crystal  symmetry  system  functional  remark  top optical phonon [cm⁻¹]
trigonal Cl4Co4OS3  P3m1, no. 156  in the Ir4S3OCl4 lattice  r²SCAN+rVV10  doubtful; without LO-TO splitting  379
V5Ni  Cmmm  at 4.5 GPa  MEAM (force field)  without LO-TO splitting  343
tetragonal BaAl2O4 (barium aluminate)  I4_1/a, no. 88  -  r²SCAN  without LO-TO splitting  724
hexagonal close-packed palladium  -  -  vdW-DF-cx  without LO-TO splitting  217
orthorhombic Ba2MgO3  Immm, no. 71  -  BEEF-vdW  without LO-TO splitting  403
tetragonal LaMgY  I4mm, no. 107  applied [110]–[001] shear of +1.12%  PBEsol  without LO-TO splitting  220
hexagonal Ti4Zn3  P6/mmm, no. 191  -  SevenNet-0 (machine-learned potential)  without LO-TO splitting  299
rhombohedral F6PdPt  R-3, no. 148  -  PBEsol  without LO-TO splitting  532
triclinic Ag2Br2HgI2  P1, no. 1  (010) biaxial strain, ε = +0.75%  r²SCAN  without LO-TO splitting  142
LuCoIrGe2  I-4m2  +1.5% biaxial strain in the (001) plane  PET-OMat-S (machine-learned potential)  without LO-TO splitting  290
orthorhombic Be4Se3Te  Amm2, no. 38  -  r²SCAN  without LO-TO splitting  562
tetragonal AlN2RuTa2  P4/nmm, no. 129  -  PET-MAD-S 1.6 (machine-learned potential)  without LO-TO splitting  619
NiAs-type CuSn  -  (0001)-plane biaxial strain: +2%, cell clamped out of plane  HISS  without LO-TO splitting  224
monoclinic Bi3K3SSe3Te2  Cm, no. 8  -  HSE06  without LO-TO splitting  205
MgYCu4  F-43m  -  HSE12s  without LO-TO splitting  233
cubic Nb3Ru  Fm-3m, no. 225  -  MACE-MPA-0 (machine-learned potential)  without LO-TO splitting  230
Ta3PtN  Pm-3m  on the lattice of V3PtN  BEEF-vdW  without LO-TO splitting  898
rhombohedral GeO6SnZn2  R3, no. 146  -  r²SCAN  without LO-TO splitting  665
cubic AlCu2Ti  Fm-3m, no. 225  -  PBEsol  without LO-TO splitting  294
B2 MnNi  Pm-3m, no. 221  uniaxial ε_[110] = +1.6%, ε⊥ = 0  HSE06  without LO-TO splitting  256
Mn2Fe3  C2/m  -  PBEsol  without LO-TO splitting  308
tetragonal HfSe4Sr2  I4/mmm, no. 139  in the Ba2HfSe4 lattice  PBEsol  without LO-TO splitting  246
BaSr2NiO4  C2/c  -  r²SCAN  without LO-TO splitting  632
LiMg2NS  P4/mmm  -  LDA  without LO-TO splitting  705